Within SevenNet-0 (machine-learned potential), HfSn2SiO8 (Pmmm) is found to have a ΔHf of -2.3 eV/atom. HfWSi (P3m1) was studied in WC, where its ΔHf equals 0.0 eV/atom. MoNb2CN2 (P3m1) was studied in AM05 (remark: doubtful: it includes the strain energy of another functional's geometry), where its ΔHf equals -0.8 eV/atom. Pb3P2As4I4 (P3m1) was studied in PET-OMAD-S (machine-learned potential) (remark: doubtful: it includes the strain energy of another functional's geometry), where its ΔHf equals 0.2 eV/atom.